Relaxed structures from a DFT study of these cases:
- H2 adsorbed on wurtzite CoO(0001) with 5.7 bridging OH per nm² (a model of cobalt's native oxide), carrying the product of Mo(CO)6 → Mo(CO)5* + CO
- the reaction Mo(CO)5* + H2 → Mo(CO)4(H2)* + CO on wurtzite CoO(0001) with 5.7 bridging OH per nm² (a model of cobalt's native oxide), carrying the product of Mo(CO)6 → Mo(CO)5* + CO
- the reaction Mo(CO)5* + H2 → Mo(CO)5(H2) (which leaves the surface) on wurtzite CoO(0001) with 5.7 bridging OH per nm² (a model of cobalt's native oxide), carrying the product of Mo(CO)6 → Mo(CO)5* + CO

They can include metastable forms and reference structures, such as a clean host or a free molecule. Learned potentials proposed many of the starting structures, and made any amorphous part.

A slab (C5Co48H16MoO61), relaxed in r2SCAN+rVV10 with the first 40 atoms held:
131
Lattice="12.7368 0 0 -6.3684 11.0304 0 0 0 27.5" pbc="T T F"
H 1.754 0.906 6.001
H 8.122 0.905 6.001
H 0.161 3.662 6
H 6.529 3.664 6.001
H -1.429 6.42 6.001
H 4.937 6.42 6.001
H -3.023 9.176 6.001
H 3.343 9.178 6.001
O 1.616 0.842 6.953
O 7.983 0.842 6.953
O 4.662 0.851 7.036
O 11.029 0.853 7.035
O 0.023 3.598 6.952
O 3.07 3.609 7.035
O 6.391 3.6 6.953
O 9.437 3.61 7.036
O -1.568 6.356 6.953
O 1.477 6.366 7.036
O 4.799 6.357 6.953
O 7.845 6.368 7.035
O -3.161 9.113 6.953
O -0.115 9.124 7.035
O 3.206 9.114 6.953
O 6.253 9.126 7.036
Co -0.131 1.685 7.573
Co 6.238 1.686 7.574
Co -1.722 4.443 7.574
Co 4.645 4.444 7.574
Co -3.314 7.199 7.574
Co 3.053 7.201 7.574
Co -4.906 9.958 7.574
Co 1.46 9.959 7.574
Co 3.228 1.888 7.74
Co 9.595 1.89 7.74
Co 1.635 4.645 7.739
Co 8.002 4.647 7.74
Co 0.044 7.403 7.741
Co 6.411 7.405 7.74
Co -1.55 10.16 7.74
Co 4.818 10.162 7.739
O 6.358 1.785 9.513
O -0.078 1.893 9.517
O 4.761 4.534 9.512
O -1.676 4.659 9.514
O 3.168 7.295 9.509
O -3.271 7.415 9.514
O 1.581 10.061 9.509
O -4.869 10.171 9.518
O 3.238 1.791 9.707
O 9.551 1.92 9.704
O 1.655 4.545 9.7
O 7.956 4.681 9.704
O 0.054 7.303 9.698
O 6.363 7.434 9.703
O -1.528 10.067 9.701
O 4.776 10.195 9.701
Co 7.96 0.875 10.141
Co 6.368 3.632 10.14
Co -0.075 3.743 10.131
Co 4.773 6.384 10.129
Co -1.672 6.503 10.142
Co 3.184 9.146 10.122
Co -3.261 9.262 10.122
Co 1.515 0.982 10.153
Co 4.838 0.881 10.378
Co 11.131 1.008 10.405
Co 3.245 3.633 10.389
Co 9.538 3.766 10.401
Co 1.647 6.388 10.374
Co 7.943 6.525 10.408
Co 0.067 9.144 10.37
Co 6.345 9.273 10.407
O 8.047 0.669 12.041
O 6.454 3.433 12.041
O -0.164 3.842 12.045
O 4.849 6.179 12.025
O 3.277 8.946 12.017
O -3.333 9.391 12.039
O 1.447 1.083 12.086
O -1.763 6.62 12.058
O 4.905 0.785 12.378
O 11.102 1.061 12.402
O 3.317 3.549 12.391
O 9.504 3.821 12.398
O 1.705 6.3 12.365
O 7.913 6.59 12.405
O 0.161 9.04 12.364
O 6.316 9.319 12.408
Co 3.183 1.657 12.848
Co -1.629 4.833 12.848
Co 3.365 7.199 12.828
Co -1.55 9.899 12.781
Co -4.829 10.326 12.835
Co 6.575 1.69 12.854
Co 9.385 1.901 12.894
Co -0.032 2.076 12.861
Co 1.583 4.412 12.853
Co 4.985 4.449 12.863
Co 7.793 4.669 12.884
Co -0.011 7.152 12.875
Co 6.173 7.387 12.916
Co -3.222 7.611 12.852
Co 1.814 9.956 12.853
Co 4.604 10.168 12.888
O 0.953 3.152 14.227
O -0.651 5.87 14.23
O 4.695 7.474 14.245
O -2.242 8.711 14.225
O 2.675 0.282 14.283
O 7.945 1.985 14.252
O 6.364 4.759 14.253
O 3.177 10.216 14.257
H -2.961 10.719 14.514
H -0.084 5.391 14.843
H 1.513 2.745 14.896
H 7.821 2.713 14.871
H 6.252 5.486 14.877
H 4.552 8.208 14.854
H -1.681 8.272 14.874
H 3.086 10.943 14.882
O 7.397 7.895 15.377
O 11.324 1.14 15.642
C 7.499 9.021 15.604
C -0.354 0.688 15.694
Mo -4.909 10.932 16.211
C 1.961 1.716 17.032
C -3.219 10.171 17.086
O 2.238 2.685 17.575
O -2.332 9.721 17.651
C -5.849 10.499 17.879
O 6.334 10.237 18.854

A slab (C5Co48H16MoO61), relaxed in r2SCAN+rVV10 with the first 40 atoms held:
131
Lattice="12.7368 0 0 -6.3684 11.0304 0 0 0 27.5" pbc="T T F"
H 1.754 0.906 6.001
H 8.122 0.905 6.001
H 0.161 3.662 6
H 6.529 3.664 6.001
H -1.429 6.42 6.001
H 4.937 6.42 6.001
H -3.023 9.176 6.001
H 3.343 9.178 6.001
O 1.616 0.842 6.953
O 7.983 0.842 6.953
O 4.662 0.851 7.036
O 11.029 0.853 7.035
O 0.023 3.598 6.952
O 3.07 3.609 7.035
O 6.391 3.6 6.953
O 9.437 3.61 7.036
O -1.568 6.356 6.953
O 1.477 6.366 7.036
O 4.799 6.357 6.953
O 7.845 6.368 7.035
O -3.161 9.113 6.953
O -0.115 9.124 7.035
O 3.206 9.114 6.953
O 6.253 9.126 7.036
Co -0.131 1.685 7.573
Co 6.238 1.686 7.574
Co -1.722 4.443 7.574
Co 4.645 4.444 7.574
Co -3.314 7.199 7.574
Co 3.053 7.201 7.574
Co -4.906 9.958 7.574
Co 1.46 9.959 7.574
Co 3.228 1.888 7.74
Co 9.595 1.89 7.74
Co 1.635 4.645 7.739
Co 8.002 4.647 7.74
Co 0.044 7.403 7.741
Co 6.411 7.405 7.74
Co -1.55 10.16 7.74
Co 4.818 10.162 7.739
O 6.332 1.776 9.52
O -0.08 1.885 9.522
O 4.783 4.543 9.503
O -1.661 4.643 9.522
O 3.17 7.293 9.511
O -3.256 7.401 9.513
O 1.583 10.062 9.509
O -4.865 10.153 9.511
O 3.238 1.792 9.696
O 9.539 1.914 9.705
O 1.649 4.547 9.703
O 7.97 4.676 9.704
O 0.055 7.309 9.702
O 6.374 7.428 9.702
O -1.524 10.092 9.706
O 4.772 10.191 9.701
Co 7.941 0.876 10.143
Co 1.529 0.969 10.128
Co 6.378 3.625 10.134
Co 4.78 6.386 10.128
Co -1.661 6.49 10.148
Co 3.18 9.143 10.126
Co -3.247 9.255 10.103
Co -0.067 3.729 10.153
Co 4.812 0.896 10.433
Co 11.119 1.002 10.4
Co 3.26 3.633 10.363
Co 9.544 3.758 10.408
Co 1.648 6.391 10.375
Co 7.954 6.519 10.409
Co 0.062 9.155 10.37
Co 6.345 9.267 10.4
O 8.002 0.674 12.045
O 1.462 1.026 12.045
O 6.482 3.437 12.033
O 4.855 6.19 12.025
O 3.254 8.944 12.022
O -3.317 9.36 12.016
O -0.12 3.811 12.092
O -1.751 6.586 12.067
O 3.366 3.571 12.333
O 4.809 0.833 12.437
O 11.07 1.053 12.403
O 9.529 3.814 12.41
O 1.699 6.312 12.376
O 7.922 6.588 12.406
O 0.137 9.057 12.365
O 6.295 9.309 12.397
Co -0.02 2.002 12.781
Co 1.642 4.415 12.796
Co 5.012 4.455 12.85
Co 3.371 7.202 12.834
Co -3.206 7.599 12.849
Co -1.571 9.94 12.782
Co -4.826 10.29 12.794
Co 6.519 1.691 12.856
Co 9.349 1.895 12.897
Co 7.815 4.666 12.887
Co -1.596 4.811 12.867
Co -0.016 7.171 12.875
Co 6.182 7.388 12.91
Co 1.793 9.963 12.857
Co 4.588 10.158 12.89
Co 3.072 1.731 13.066
O 1.391 2.832 14.047
O -0.638 5.889 14.247
O 4.709 7.479 14.246
O -2.244 8.714 14.224
O 2.603 0.119 14.32
O 7.908 1.984 14.25
O 6.381 4.761 14.251
O 3.161 10.224 14.257
H -3.06 10.503 14.503
H 7.782 2.715 14.865
H -0.073 5.515 14.929
H 6.268 5.49 14.872
H 4.57 8.208 14.862
H -1.685 8.289 14.883
H 3.074 10.951 14.883
H 1.38 2.81 15.007
O 11.388 1.123 15.648
O 7.365 7.833 15.555
C -0.308 0.638 15.765
C 7.494 8.956 15.774
Mo -4.875 10.893 16.313
C 2.002 1.711 17.01
C -3.131 10.19 17.138
O 2.264 2.732 17.464
O -2.194 9.792 17.66
C -5.754 10.56 18.041
O 6.468 10.366 19.053

A slab (C4Co48H18MoO60), relaxed in r2SCAN+rVV10 with the first 40 atoms held:
131
Lattice="12.7368 0 0 -6.3684 11.0304 0 0 0 27.5" pbc="T T F"
H 1.754 0.906 6.001
H 8.122 0.905 6.001
H 0.161 3.662 6
H 6.529 3.664 6.001
H -1.429 6.42 6.001
H 4.937 6.42 6.001
H -3.023 9.176 6.001
H 3.343 9.178 6.001
O 1.616 0.842 6.953
O 7.983 0.842 6.953
O 4.662 0.851 7.036
O 11.029 0.853 7.035
O 0.023 3.598 6.952
O 3.07 3.609 7.035
O 6.391 3.6 6.953
O 9.437 3.61 7.036
O -1.568 6.356 6.953
O 1.477 6.366 7.036
O 4.799 6.357 6.953
O 7.845 6.368 7.035
O -3.161 9.113 6.953
O -0.115 9.124 7.035
O 3.206 9.114 6.953
O 6.253 9.126 7.036
Co -0.131 1.685 7.573
Co 6.238 1.686 7.574
Co -1.722 4.443 7.574
Co 4.645 4.444 7.574
Co -3.314 7.199 7.574
Co 3.053 7.201 7.574
Co -4.906 9.958 7.574
Co 1.46 9.959 7.574
Co 3.228 1.888 7.74
Co 9.595 1.89 7.74
Co 1.635 4.645 7.739
Co 8.002 4.647 7.74
Co 0.044 7.403 7.741
Co 6.411 7.405 7.74
Co -1.55 10.16 7.74
Co 4.818 10.162 7.739
O 6.332 1.779 9.519
O -0.078 1.886 9.523
O 4.782 4.546 9.502
O -1.662 4.644 9.522
O 3.169 7.295 9.51
O -3.258 7.407 9.514
O 1.581 10.066 9.508
O -4.868 10.157 9.513
O 3.234 1.792 9.697
O 9.539 1.917 9.705
O 1.648 4.546 9.702
O 7.971 4.678 9.705
O 0.054 7.308 9.701
O 6.373 7.432 9.702
O -1.53 10.09 9.706
O 4.773 10.192 9.7
Co 7.941 0.879 10.144
Co 1.527 0.969 10.141
Co 6.378 3.628 10.132
Co 4.779 6.389 10.127
Co -1.664 6.491 10.145
Co 3.18 9.147 10.121
Co -3.254 9.259 10.112
Co -0.068 3.729 10.155
Co 4.812 0.897 10.428
Co 11.119 1.003 10.4
Co 3.26 3.634 10.361
Co 9.544 3.759 10.41
Co 1.648 6.39 10.371
Co 7.952 6.522 10.408
Co 0.06 9.156 10.363
Co 6.345 9.271 10.405
O 8.004 0.673 12.045
O 6.484 3.439 12.032
O 4.858 6.192 12.023
O 3.254 8.944 12.016
O -3.325 9.37 12.027
O 1.462 1.025 12.059
O -0.123 3.812 12.093
O -1.755 6.59 12.065
O 3.369 3.574 12.331
O 4.815 0.831 12.429
O 11.068 1.052 12.4
O 9.529 3.815 12.412
O 1.7 6.31 12.372
O 7.92 6.592 12.407
O 0.138 9.054 12.357
O 6.299 9.317 12.403
Co -0.024 2.005 12.793
Co 1.643 4.413 12.792
Co 5.015 4.458 12.849
Co 3.371 7.203 12.829
Co -3.21 7.604 12.845
Co -1.569 9.937 12.77
Co -4.827 10.297 12.832
Co 6.522 1.692 12.852
Co 9.351 1.894 12.901
Co 7.815 4.668 12.885
Co -1.598 4.815 12.867
Co -0.013 7.168 12.861
Co 6.18 7.395 12.907
Co 1.792 9.961 12.853
Co 4.585 10.159 12.893
Co 3.079 1.735 13.061
O 1.391 2.84 14.045
O 7.905 1.988 14.249
O -0.642 5.902 14.247
O 4.705 7.48 14.241
O -2.23 8.705 14.226
O 2.651 0.14 14.339
O 6.383 4.763 14.253
O 3.154 10.202 14.255
H -3.009 10.521 14.498
H -1.64 8.24 14.83
H 7.779 2.725 14.857
H -0.069 5.519 14.918
H 6.271 5.498 14.867
H 4.567 8.209 14.857
H 3.093 10.925 14.889
H 1.38 2.817 15.006
O 11.385 1.001 15.572
O 7.287 7.82 15.629
C -0.304 0.532 15.757
C 7.465 8.949 15.775
Mo -4.91 10.896 16.261
H -3.191 9.956 16.751
C 1.791 1.722 17.019
H -3.042 10.698 16.977
O 1.894 2.751 17.523
C -5.716 10.483 17.993
O 6.537 10.23 19.011

A slab (C5Co48H18MoO61), relaxed in r2SCAN+rVV10 with the first 40 atoms held:
133
Lattice="12.7368 0 0 -6.3684 11.0304 0 0 0 27.5" pbc="T T F"
H 1.754 0.906 6.001
H 8.122 0.905 6.001
H 0.161 3.662 6
H 6.529 3.664 6.001
H -1.429 6.42 6.001
H 4.937 6.42 6.001
H -3.023 9.176 6.001
H 3.343 9.178 6.001
O 1.616 0.842 6.953
O 7.983 0.842 6.953
O 4.662 0.851 7.036
O 11.029 0.853 7.035
O 0.023 3.598 6.952
O 3.07 3.609 7.035
O 6.391 3.6 6.953
O 9.437 3.61 7.036
O -1.568 6.356 6.953
O 1.477 6.366 7.036
O 4.799 6.357 6.953
O 7.845 6.368 7.035
O -3.161 9.113 6.953
O -0.115 9.124 7.035
O 3.206 9.114 6.953
O 6.253 9.126 7.036
Co -0.131 1.685 7.573
Co 6.238 1.686 7.574
Co -1.722 4.443 7.574
Co 4.645 4.444 7.574
Co -3.314 7.199 7.574
Co 3.053 7.201 7.574
Co -4.906 9.958 7.574
Co 1.46 9.959 7.574
Co 3.228 1.888 7.74
Co 9.595 1.89 7.74
Co 1.635 4.645 7.739
Co 8.002 4.647 7.74
Co 0.044 7.403 7.741
Co 6.411 7.405 7.74
Co -1.55 10.16 7.74
Co 4.818 10.162 7.739
O 6.358 1.784 9.513
O -0.078 1.894 9.517
O 4.762 4.533 9.512
O -1.675 4.659 9.515
O 3.168 7.295 9.509
O -3.271 7.413 9.514
O 1.581 10.061 9.509
O -4.868 10.172 9.517
O 3.239 1.791 9.707
O 9.552 1.922 9.704
O 1.656 4.545 9.7
O 7.956 4.68 9.704
O 0.054 7.303 9.699
O 6.365 7.434 9.703
O -1.527 10.067 9.701
O 4.775 10.196 9.701
Co 7.961 0.875 10.139
Co 1.516 0.984 10.15
Co 6.368 3.631 10.141
Co -0.074 3.744 10.132
Co 4.774 6.384 10.125
Co -1.671 6.503 10.145
Co 3.184 9.145 10.123
Co -3.26 9.261 10.119
Co 4.838 0.88 10.38
Co 11.131 1.009 10.405
Co 3.245 3.633 10.392
Co 9.538 3.767 10.403
Co 1.648 6.387 10.375
Co 7.943 6.524 10.411
Co 0.067 9.144 10.369
Co 6.345 9.274 10.404
O 8.05 0.669 12.038
O 6.454 3.431 12.043
O -0.163 3.842 12.047
O 4.852 6.184 12.022
O 3.275 8.945 12.018
O -3.333 9.39 12.036
O 1.45 1.084 12.082
O -1.764 6.621 12.061
O 4.905 0.783 12.379
O 11.103 1.061 12.402
O 3.316 3.548 12.392
O 9.503 3.822 12.401
O 1.706 6.3 12.366
O 7.912 6.589 12.409
O 0.16 9.039 12.364
O 6.311 9.321 12.405
Co -1.629 4.834 12.849
Co 3.368 7.199 12.83
Co -1.55 9.899 12.78
Co -4.832 10.326 12.825
Co 3.182 1.653 12.855
Co 6.577 1.684 12.855
Co 9.386 1.902 12.893
Co -0.03 2.075 12.86
Co 1.585 4.412 12.855
Co 4.984 4.453 12.853
Co 7.789 4.666 12.887
Co -0.01 7.151 12.876
Co 6.174 7.393 12.911
Co -3.224 7.612 12.854
Co 1.811 9.956 12.852
Co 4.6 10.169 12.889
O 0.957 3.148 14.226
O -0.65 5.869 14.231
O 4.703 7.473 14.245
O -2.247 8.718 14.228
O 2.662 0.264 14.284
O 7.949 1.978 14.254
O 6.356 4.755 14.26
O 3.173 10.215 14.256
H -2.986 10.682 14.507
H -0.084 5.391 14.846
H 1.513 2.743 14.9
H 7.83 2.703 14.877
H 6.244 5.493 14.87
H 4.561 8.204 14.857
H -1.688 8.282 14.88
H 3.082 10.943 14.881
H 4.907 2.711 15.282
H 4.492 2.092 15.354
O 7.395 7.905 15.434
O 11.323 1.135 15.645
C -0.354 0.686 15.707
C 7.51 9.031 15.651
Mo -4.903 10.955 16.233
C 1.911 1.754 17.043
C -3.187 10.251 17.11
O 2.133 2.735 17.593
O -2.28 9.845 17.675
C -5.825 10.535 17.914
O 6.368 10.283 18.897

A slab (C5Co48H18MoO61), relaxed in r2SCAN+rVV10 with the first 40 atoms held:
133
Lattice="12.7368 0 0 -6.3684 11.0304 0 0 0 27.5" pbc="T T F"
H 1.754 0.906 6.001
H 8.122 0.905 6.001
H 0.161 3.662 6
H 6.529 3.664 6.001
H -1.429 6.42 6.001
H 4.937 6.42 6.001
H -3.023 9.176 6.001
H 3.343 9.178 6.001
O 1.616 0.842 6.953
O 7.983 0.842 6.953
O 4.662 0.851 7.036
O 11.029 0.853 7.035
O 0.023 3.598 6.952
O 3.07 3.609 7.035
O 6.391 3.6 6.953
O 9.437 3.61 7.036
O -1.568 6.356 6.953
O 1.477 6.366 7.036
O 4.799 6.357 6.953
O 7.845 6.368 7.035
O -3.161 9.113 6.953
O -0.115 9.124 7.035
O 3.206 9.114 6.953
O 6.253 9.126 7.036
Co -0.131 1.685 7.573
Co 6.238 1.686 7.574
Co -1.722 4.443 7.574
Co 4.645 4.444 7.574
Co -3.314 7.199 7.574
Co 3.053 7.201 7.574
Co -4.906 9.958 7.574
Co 1.46 9.959 7.574
Co 3.228 1.888 7.74
Co 9.595 1.89 7.74
Co 1.635 4.645 7.739
Co 8.002 4.647 7.74
Co 0.044 7.403 7.741
Co 6.411 7.405 7.74
Co -1.55 10.16 7.74
Co 4.818 10.162 7.739
O 6.357 1.786 9.512
O -0.078 1.894 9.517
O 4.761 4.533 9.512
O -1.675 4.66 9.514
O 3.169 7.297 9.51
O -3.27 7.415 9.514
O 1.583 10.06 9.509
O -4.87 10.172 9.518
O 3.237 1.792 9.707
O 9.552 1.921 9.703
O 1.657 4.546 9.7
O 7.957 4.681 9.704
O 0.055 7.303 9.699
O 6.364 7.435 9.703
O -1.527 10.068 9.701
O 4.774 10.195 9.702
Co 7.961 0.876 10.136
Co 6.368 3.633 10.14
Co -0.074 3.745 10.13
Co 4.774 6.384 10.127
Co -1.671 6.504 10.144
Co 3.184 9.145 10.129
Co -3.261 9.263 10.119
Co 1.515 0.983 10.152
Co 4.838 0.882 10.378
Co 11.131 1.008 10.405
Co 3.245 3.633 10.392
Co 9.539 3.767 10.4
Co 1.649 6.388 10.376
Co 7.944 6.525 10.408
Co 0.067 9.144 10.368
Co 6.344 9.274 10.408
O 8.044 0.673 12.036
O 6.455 3.433 12.04
O -0.163 3.844 12.044
O 4.85 6.178 12.022
O 3.274 8.944 12.026
O -3.333 9.392 12.035
O 1.445 1.084 12.084
O -1.764 6.622 12.06
O 4.903 0.788 12.377
O 11.101 1.06 12.402
O 3.317 3.547 12.393
O 9.505 3.822 12.397
O 1.707 6.3 12.368
O 7.915 6.591 12.405
O 0.158 9.039 12.362
O 6.311 9.319 12.411
Co -1.629 4.835 12.847
Co 3.37 7.197 12.836
Co -1.55 9.902 12.778
Co 1.806 9.96 12.85
Co -4.832 10.326 12.828
Co 3.181 1.654 12.851
Co 6.574 1.691 12.854
Co 9.384 1.903 12.889
Co -0.035 2.077 12.859
Co 1.584 4.412 12.855
Co 4.985 4.449 12.862
Co 7.793 4.669 12.884
Co -0.01 7.151 12.875
Co 6.177 7.388 12.91
Co -3.222 7.614 12.853
Co 4.599 10.168 12.898
O 0.949 3.151 14.225
O -0.651 5.869 14.23
O 4.712 7.452 14.245
O -2.245 8.718 14.225
O 2.667 0.269 14.28
O 7.947 1.983 14.251
O 6.365 4.757 14.253
O 3.161 10.245 14.254
H -2.975 10.695 14.505
H -0.084 5.39 14.845
H 1.502 2.743 14.9
H 7.824 2.711 14.871
H 6.249 5.489 14.87
H 4.593 8.148 14.9
H -1.686 8.282 14.878
H 3.063 10.992 14.856
O 7.375 7.915 15.456
C -0.332 0.691 15.724
O 11.342 1.132 15.659
C 7.506 9.04 15.668
Mo -4.878 10.962 16.24
H 3.947 9.281 16.584
C 1.977 1.762 17.026
H 4.394 8.959 17.086
C -3.159 10.239 17.094
O 2.237 2.745 17.554
O -2.25 9.82 17.648
C -5.781 10.558 17.935
O 6.423 10.314 18.927

A slab (C5Co48H16MoO61), relaxed in r2SCAN+rVV10 with the first 40 atoms held:
131
Lattice="12.7368 0 0 -6.3684 11.0304 0 0 0 27.5" pbc="T T F"
H 1.754 0.906 6.001
H 8.122 0.905 6.001
H 0.161 3.662 6
H 6.529 3.664 6.001
H -1.429 6.42 6.001
H 4.937 6.42 6.001
H -3.023 9.176 6.001
H 3.343 9.178 6.001
O 1.616 0.842 6.953
O 7.983 0.842 6.953
O 4.662 0.851 7.036
O 11.029 0.853 7.035
O 0.023 3.598 6.952
O 3.07 3.609 7.035
O 6.391 3.6 6.953
O 9.437 3.61 7.036
O -1.568 6.356 6.953
O 1.477 6.366 7.036
O 4.799 6.357 6.953
O 7.845 6.368 7.035
O -3.161 9.113 6.953
O -0.115 9.124 7.035
O 3.206 9.114 6.953
O 6.253 9.126 7.036
Co -0.131 1.685 7.573
Co 6.238 1.686 7.574
Co -1.722 4.443 7.574
Co 4.645 4.444 7.574
Co -3.314 7.199 7.574
Co 3.053 7.201 7.574
Co -4.906 9.958 7.574
Co 1.46 9.959 7.574
Co 3.228 1.888 7.74
Co 9.595 1.89 7.74
Co 1.635 4.645 7.739
Co 8.002 4.647 7.74
Co 0.044 7.403 7.741
Co 6.411 7.405 7.74
Co -1.55 10.16 7.74
Co 4.818 10.162 7.739
O 6.359 1.785 9.512
O -0.077 1.893 9.517
O 4.762 4.533 9.512
O -1.675 4.659 9.514
O 3.17 7.295 9.509
O -3.27 7.414 9.514
O 1.582 10.061 9.509
O -4.868 10.171 9.518
O 3.238 1.791 9.707
O 9.551 1.921 9.704
O 1.656 4.545 9.7
O 7.957 4.681 9.704
O 0.055 7.303 9.699
O 6.364 7.433 9.703
O -1.527 10.067 9.701
O 4.776 10.195 9.701
Co 7.961 0.874 10.141
Co 6.369 3.632 10.14
Co -0.074 3.743 10.131
Co 4.774 6.383 10.129
Co -1.671 6.503 10.144
Co 3.185 9.145 10.122
Co -3.26 9.262 10.12
Co 1.516 0.982 10.152
Co 4.839 0.881 10.378
Co 11.131 1.008 10.405
Co 3.246 3.632 10.391
Co 9.538 3.766 10.401
Co 1.648 6.387 10.375
Co 7.944 6.524 10.409
Co 0.068 9.144 10.37
Co 6.346 9.273 10.406
O 8.046 0.669 12.041
O 6.454 3.433 12.041
O -0.164 3.842 12.045
O 4.849 6.178 12.025
O 3.276 8.945 12.017
O -3.332 9.392 12.036
O 1.446 1.083 12.084
O -1.764 6.621 12.06
O 4.904 0.786 12.378
O 11.101 1.06 12.402
O 3.316 3.547 12.392
O 9.504 3.821 12.399
O 1.705 6.299 12.366
O 7.913 6.591 12.406
O 0.16 9.039 12.364
O 6.314 9.318 12.407
Co 3.182 1.654 12.85
Co -1.629 4.834 12.848
Co 3.366 7.198 12.829
Co -1.549 9.9 12.78
Co -4.83 10.325 12.83
Co 6.574 1.69 12.854
Co 9.384 1.901 12.894
Co -0.033 2.076 12.859
Co 1.583 4.411 12.854
Co 4.984 4.448 12.863
Co 7.793 4.669 12.885
Co -0.011 7.151 12.875
Co 6.173 7.388 12.914
Co -3.223 7.613 12.852
Co 1.812 9.956 12.853
Co 4.602 10.168 12.889
O 0.952 3.149 14.226
O -0.65 5.869 14.23
O 4.698 7.474 14.245
O -2.244 8.715 14.226
O 2.67 0.274 14.282
O 7.945 1.984 14.252
O 6.363 4.76 14.253
O 3.175 10.215 14.257
H -2.97 10.705 14.511
H -0.084 5.391 14.845
H 1.508 2.742 14.898
H 7.821 2.712 14.872
H 6.251 5.488 14.875
H 4.556 8.207 14.855
H -1.684 8.278 14.877
H 3.086 10.943 14.882
O 7.392 7.899 15.414
O 11.325 1.135 15.648
C 7.503 9.026 15.632
C -0.352 0.686 15.704
Mo -4.902 10.944 16.222
C 1.945 1.738 17.029
C -3.199 10.212 17.097
O 2.199 2.716 17.568
O -2.301 9.784 17.662
C -5.827 10.524 17.902
O 6.366 10.272 18.885
